DFT results

According to DFT-r2SCAN, a (210)-oriented surface of IrSi (iridium silicide) [P2$_{1}$3] has a surface energy of 1.77 J/m².

According to DFT-r2SCAN, a (10$\bar{1}$)-oriented surface of Fe$_{5}$PdSb$_{4}$ (iron palladium antimonide) [Cm] has a surface energy of 0.42 J/m².

At the DFT-r2SCAN level, an AlSi$_{3}$C$_{3}$N(0001) slab [P3m1] (remark: may be polar) shows a surface energy of 3.79 J/m².

According to r2SCAN+rVV10, the (311) surface of Li3NbTe4 [P-43m] (remark: perhaps lowered by a distortion) has a surface energy of 0.36 J/m².

At the DFT-PBEsol level, the (10-11) surface of Hf4VC3As2 [P-3m1] shows a surface energy of 2.11 J/m².

At the DFT-r2SCAN level, a rock-salt RbF(100) slab [Fm$\bar{3}$m] shows a surface energy of 0.19 J/m².

At the DFT-r2SCAN level, a (10$\bar{1}$4)-oriented surface of YCoSi$_{2}$ (yttrium cobalt silicide) [R$\bar{3}$m] (no spin) shows a surface energy of 1.40 J/m².

According to DFT-r2SCAN, a (010)-oriented surface of MnSi (manganese silicide) [P2$_{1}$/c] has a surface energy of 1.71 J/m².